First-principles data

Within HSE06 ΔSCF on r2SCAN+rVV10 geometries, a surface Zr atom (bonded to 6 O, and to C of the adsorbate; 1.5 Å below the adsorbate-free surface's top heavy atom) beside intact adsorbed HfCp(NMe2)3 on bare monoclinic ZrO2(-111) (coverage 0.75 per nm²) (remark: its lab check passed, but had no case like this; less sure for a transition metal in a compound) is found to have a Zr 3d5/2 chemical shift referenced to the substrate's own Zr 3d5/2 line of 0.00 eV.
Within rev-vdW-DF2, the reaction Al(C2H5)3* → Al(C2H5)2* + C2H5* on Al-terminated RuAl(100) precovered with 4.7 C2H5 per nm² (1.07 nm² cell) (remark: the barrier may be too high, as the path starts above the reactants' lowest state; the layer rearranges into a higher form than its reference, and a lower one may exist) is found to have an Al-C bond length in the transition state (breaking bond) of 2.58 Å, a magnitude of the imaginary frequency at the transition state in the rigid-slab approximation of 61 cm^-1, a Bader charge on the adsorbate in the transition state (net) of -0.78 e and a zero-point energy contribution to the forward activation barrier of 0.03 eV.